crystal & symmetry & system & theory & remark & surface energy γ [J/m2] \\
\hline
YScPt2 & Fm-3m & (110) surface, 9.5 Å film & PBEsol & - & 1.12 \\
monoclinic NaSbS$_{2}$ & C2/c, no. 15 & (001) face, slab thickness = 11.3 Å & LDA & doubtful: it includes the strain energy of another functional's geometry & 0.32 \\
Al$_{2}$Pd$_{4}$YCa & P-6m2, no. 187 & (11-20) face, slab thickness = 4.3 Å & r²SCAN & - & 1.26 \\
Ti2CrZn & P4/mmm & (110) surface, 4.3 Å film & r²SCAN & - & 2.13 \\
GaRhZr & P-62m, no. 189 & (10-10) face, slab thickness = 18.7 Å & HSE06 & doubtful: it includes the strain energy of another functional's geometry & 2.12 \\
WTiN & I4$_{1}$md, no. 109 & (110) face, slab thickness = 4.5 Å & rev-vdW-DF2 & doubtful: it includes the strain energy of another functional's geometry & 3.21 \\
Hf2Co3Al & P63/mmc & (10-10) surface, 4.3 Å film & PBEsol & - & 2.65 \\
PuCl3 & P63/m & (0001) surface, 10.4 Å film & PBEsol & - & 0.38 \\
Pt$_{3}$CoFe$_{4}$ & I4/mmm, no. 139 & (100) face, slab thickness = 7.5 Å & PET-OMat-S (machine-learned potential) & - & 2.19 \\
ScRbO$_{2}$ & I-42d, no. 122 & (110) face, slab thickness = 10.5 Å & r²SCAN & - & 1.05 \\
Co$_{2}$NiGe$_{2}$ & P-6m2, no. 187 & (11-20) face, slab thickness = 3.9 Å & r2SCAN+rVV10 & not the ground state & 1.54 \\
CoCuS$_{2}$ & R-3m, no. 166 & (11-20) face, slab thickness = 14.9 Å & r²SCAN & - & 0.83 \\